DFT results

We ran DFT-r2SCAN on AgZn₃ [P-4m2] and found that its root mean square Fermi velocity is 12.16 10⁵ m/s, its a-axis plasma frequency is 5.14 eV, its plasma frequency ωp along b is 5.14 eV and its unscreened plasma frequency along c is 5.85 eV.
We ran hybrid HSE06, quasi-harmonic to first order on PrEu₂TaO₆ [P2₁/c] and found that its αL (directional avg., 300 K, HSE06) is 8.3 ×10⁻⁶ K⁻¹, its HSE06 mean CLTE, 300 K to 1000 K is 9.2 ×10⁻⁶ K⁻¹, its HSE06-calculated mean Grüneisen constant at 300 K is 1.45 and its rate of pressure rise with temperature at constant volume (HSE06, 300 K) is 3.36 MPa/K.
When Ba₃Zn₇O₁₀ [Pmmm] is calculated with DFT-r2SCAN, the net spin moment is 0.00 Bohr magnetons per atom.
When Cu8Zn3GeS12 [Cm] is calculated with DFT-r2SCAN, the mean atomic volume is 18.1 Å^3/atom.
We ran r2SCAN+U on Li₂CrO₃ [Fddd] and found that its formation enthalpy is -2.23 eV per atom.
When Cs₃GaSb₂ [Immm] is calculated with DFT-r2SCAN, the mean atomic volume is 50.3 Å^3/atom.
We ran r2SCAN+rVV10 on BeGeAs2 [I-42d] (temperature: 300, grain: 20) and found that its c-axis phonon thermal conductivity κph at T = 300 K (Boltzmann transport equation, r²SCAN meta-GGA) is 45.87 W m-1 K-1.
We ran DFT-HSE06 on Hf3Ti2SiO12 [I41/a] and found that its calculated bandgap is 4.94 eV.